* amorphous Al$_2$O$_3$ with 7.2×10¹⁴ OH/cm², reaction O-H* + HfCp2Cl2 → O-Hf(C5H5)2Cl* + HCl (HfCp2Cl2 = dichlorobis(cyclopentadienyl)hafnium), 1.11 nm² cell, gas at 10 Pa: transition-state theory on r²SCAN+rVV10 (remark: not checked against measurements; one patch of a glass that a learned potential made; the slab has a lower form; with estimated vibrations) Arrhenius activation energy for desorption of the gaseous product at 250 °C 0.23 eV, log10 of the prefactor of desorption of the gaseous product in s⁻¹ at 250 °C 14.7, log10(k$_{des}$/s⁻¹) of the gaseous product at 250 °C 12.5
* a-Si$_3$N$_4$ with 4.3 NH$_2$/nm² and 4.3 NH/nm², reaction N-H* + Hf(MeCp)2Me2 → N-Hf(MeCp)2Me* + CH4 (Hf(MeCp)2Me2 = dimethylbis(methylcyclopentadienyl)hafnium), 2.33 nm² cell, gas at 10 Pa: transition-state theory on HSE06-D3(BJ)//r²SCAN+rVV10 (remark: not checked against measurements; its edge-sharing tetrahedra may be unusually reactive; one patch of a glass that a learned potential made; the slab has a lower form) Arrhenius activation energy for desorption of the gaseous product at 250 °C 0.11 eV, log10(k$_{des}$/s⁻¹) of the gaseous product at 250 °C 12.4
* amorphous SiO$_2$ with 4.1×10¹⁴ OH/cm², reaction C2H3O2* + H2O → AcOH + OH* at a full inhibitor layer of acetic acid (bound by AcOH + OH* → C2H3O2* + H2O; 3.4 per nm²), 1.45 nm² cell, gas at 10 Pa: transition-state theory on HSE06-D3(BJ)//r²SCAN+rVV10 (remark: r2SCAN+rVV10 missed its lab check on layers' densities and losses; one patch of a glass that a learned potential made; the slab has a lower form) Arrhenius activation energy for desorption of the gaseous product at 250 °C 0.54 eV, log10(k$_{des}$/s⁻¹) of the gaseous product at 250 °C 11.2
* amorphous HfO$_2$ with 6.7×10¹⁴ OH/cm², reaction [C4H10O3P]* + Ru(tmm)(CO)3 → [C4H10O3P]Ru(tmm)(CO)2* + CO (Ru(tmm)(CO)3 = tricarbonyl(trimethylenemethane)ruthenium) at a full inhibitor layer of butylphosphonic acid (bound by BuPO3H2 + OH* → PC4H10O3* + H2O; 3.3 per nm²), less one molecule per cell,, 1.19 nm² cell, gas at 10 Pa: transition-state theory on HSE06-D3(BJ)//r²SCAN+rVV10 (remark: not checked against measurements; one patch of a glass that a learned potential made; the separated products may be too high; with estimated vibrations) Arrhenius activation energy for desorption of the gaseous product at 250 °C 0.11 eV, log10(k$_{des}$/s⁻¹) of the gaseous product at 250 °C 12.9
* amorphous TiO$_2$ with 4.1×10¹⁴ OH/cm², reaction [C6H5N]H* + Ru(EtCp)2 → [C6H5N]Ru(EtCp)* + EtCpH (Ru(EtCp)2 = bis(ethylcyclopentadienyl)ruthenium) at a full inhibitor layer of aniline (bound by aniline + OH* → C6H6N* + H2O; 2.7 per nm²), 1.46 nm² cell, gas at 10 Pa: transition-state theory on r²SCAN+rVV10 (remark: not checked against measurements; one patch of a glass that a learned potential made; the separated products may be too high; with estimated vibrations) Arrhenius activation energy for desorption of the gaseous product at 250 °C 0.78 eV, log10 of the prefactor of desorption of the gaseous product in s⁻¹ at 250 °C 18.2, log10(k$_{des}$/s⁻¹) of the gaseous product at 250 °C 10.7